Calculated properties

Crystal & Symmetry & Theory & Nearest-neighbour Al–S distance [Å] & Nearest-neighbour Pa–S distance [Å] & Nearest-neighbour Ba–S distance [Å] \\
\hline
Al1 Ba2 Pa1 S6 & Fm$\bar{3}$m & r2SCAN+rVV10 & 2.38 & 2.59 & 3.52 \\